{"formula": "ordered Hf0.5Zr0.5O2", "sg": "Pc, no. 7", "case": "substitutional Sr impurity at the Hf site complexed with a substitutional N impurity at the O site (Sr_Hf–N_O), orthorhombic (polar), (001) planes occupied alternately by Hf and Zr, defect charge +2, O site with CN = 3, C1 local symmetry", "xc": "HSE06 at r2SCAN's lattice", "mean N–O distance (defect N to 2 O neighbours) [Å]": 1.330}